DFT results

With hybrid DFT (HSE06), we obtain for Ba on Hf's site next to a vacancy of O in monoclinic HfO2 in P21/c (in its lowest form at each charge) (remark: not checked against measurements) a relaxation volume (charge -1, Fermi level at the valence band top) of 11.0 Å³ and a relaxation volume (charge -1, Fermi level at the conduction band bottom) of 10.9 Å³.
Calculations on the band of the C-C stretch of CH3 bonded to C (one mode per cell) at the reacting site after the step Hf-O-H* + ZnEt2 → Hf-O-ZnEt* + C2H6 (earlier: HfCl4 binds at O-H and loses Cl as HCl, then H2O replaces the grafted group's Cl with OH, releasing HCl (three times)) on α-cristobalite SiO2(101) with a single-silanol density of 4.9 nm⁻² (1.6 nm² cell) with DFT-PBEsol (remark: not checked against measurements; another conformer than in r2SCAN+rVV10; the product may have lower forms; rough, from few k-points) yield an infrared intensity (per cell, summed over both in-plane directions) of 26 km/mol.